Compound; System; Method; Remark; C_Q(¹⁷O) [MHz]
amorphous InGaZnO4 of low density (5.24 g/cm³); "O atom (bonded to 2 Ga and 1 Zn; 3.65 Å from the defect) at interstitial H (charge -1; as a hydroxyl; nearest metals Ga at 2.4 Å, Zn at 2.5 Å, Ga at 2.6 Å, Zn at 2.6 Å and Zn at 3.0 Å)"; HSE06 on r²SCAN geometries; "such values missed their lab check; a learned potential made the glass; metals trap two of the electrons, and in HSE06 such forms are almost never as stable as charge +1; includes a lasting rearrangement of the glass"; 5.86